DFT results

When PaCoGeH (P6̄m2) is calculated with r2SCAN, the Fermi-level DOS including spin-orbit effects is 0.34 per eV per atom.
We ran r2SCAN on La12Ru6Bi (Im-3) and found that its Fermi-level DOS including spin-orbit effects is 1.02 per eV per atom.
When Sc₄AuSbO (Cmcm) is calculated with r2SCAN, the Fermi-level DOS including spin-orbit effects is 0.38 per eV per atom.
When Ag₂BiO₃ (Pnna) is calculated with r2SCAN, the Fermi-level DOS including spin-orbit effects is 0.05 per eV per atom.
When TiTa₃Co₂ (Fmm2) is calculated with r2SCAN, the Fermi-level DOS including spin-orbit effects is 0.84 per eV per atom and the cohesive energy per atom with spin-orbit coupling (SOC) is 6.25 eV atom⁻¹.
When ScPt2Au (I4/mmm) is calculated with r2SCAN, the Fermi-level DOS including spin-orbit effects is 0.34 per eV per atom.
When Ti₅In₂Sb (I4/mmm) is calculated with r2SCAN, the Fermi-level DOS including spin-orbit effects is 0.80 per eV per atom.
We ran r2SCAN on AlTa4S8 (F-43m) and found that its Fermi-level DOS including spin-orbit effects is 0.48 per eV per atom and its cohesive energy per atom with spin-orbit coupling (SOC) is 5.61 eV atom⁻¹.
When La₃CoBi (I4/mcm) is calculated with r²SCAN+rVV10, the Fermi-level DOS including spin-orbit effects is 0.55 per eV per atom.
When Ag6ZnSn (P-1) is calculated with r2SCAN, the Fermi-level DOS including spin-orbit effects is 0.25 per eV per atom.
When CoPt₂ (I4₁/amd) is calculated with r2SCAN, the Fermi-level DOS including spin-orbit effects is 0.93 per eV per atom and the cohesive energy per atom with spin-orbit coupling (SOC) is 5.08 eV atom⁻¹.
When Zr₂Ta (Cm) is calculated with r2SCAN, the Fermi-level DOS including spin-orbit effects is 1.27 per eV per atom and the cohesive energy per atom with spin-orbit coupling (SOC) is 6.10 eV atom⁻¹.
We ran r²SCAN+rVV10 on BaCuSb (P6̄m2) and found that its Fermi-level DOS including spin-orbit effects is 0.09 per eV per atom.
When MnAu₇ (I4/mmm) is calculated with r2SCAN, the Fermi-level DOS including spin-orbit effects is 0.29 per eV per atom.
When MgTiIrIn (P4mm) is calculated with r2SCAN, the Fermi-level DOS including spin-orbit effects is 0.15 per eV per atom.
We ran r2SCAN on Hf₆CrBi₂ (P6̄2m) and found that its Fermi-level DOS including spin-orbit effects is 0.55 per eV per atom.